First-principles data

rubidium potassium silver arsenide (RbK2Ag3As2) [R-3m, No. 166] was studied in r²SCAN+rVV10, where its G-modulus equals 15 GPa and its modulus of elasticity equals 38 GPa.
Within Boltzmann equation in r²SCAN, Ra2IrO5 [Pnma] is found to have a proportion of κL due to wave-like phonon tunnelling at room temperature (Boltzmann equation, r2SCAN) of 13.60 % and a mean phonon Γ/ω (r2SCAN, 300 K) of 2.6 %.
lutetium vanadium oxide (Lu2V2O7) [C2/m, No. 12] was studied in r²SCAN, where its cell volume per atom equals 13.9 A^3/atom.
Within Boltzmann equation in r²SCAN+rVV10, with Bi's mass set to 121.8, Al2BiAs [I-42d] (temperature: 300, mass of: Bi, mass: 121.8) is found to have a share of κ_lat due to interband phonon tunnelling at room temperature (r2SCAN, Boltzmann equation, mass substitution on one element) of 0.48 %, a four-phonon contribution to the total scattering rate of heat-carrying phonons at room temperature with one element's mass modified (BTE, r2SCAN) of 14.8 %, a phonon mean free path at 50% cumulative lattice thermal conductivity at room temperature (BTE, r2SCAN, one element's mass changed) of 348.7 nm, a lattice thermal conductivity along the a axis at room temperature from the Boltzmann transport equation in r2SCAN with the atomic mass of one element changed of 29.04 W m⁻¹ K⁻¹, a r2SCAN lattice thermal conductivity κ_lat in the b direction at room temperature from the Boltzmann transport equation with one element's mass altered of 29.04 W m⁻¹ K⁻¹ and a r²SCAN Boltzmann transport lattice thermal conductivity κ_lat along c at room temperature with an artificial mass for one element of 25.38 W m⁻¹ K⁻¹.